Computed values

compound; system; method; remark; segregation energy at the preferred site with respect to the substitutional position in bulk Ru (negative = exothermic) [eV]
chlorine at the (112̄1)[11̄00] symmetric tilt grain boundary in hcp ruthenium; one impurity atom per 0.84 nm²; GGA-PBEsol; the same calculation in r2SCAN missed its lab check; -1.13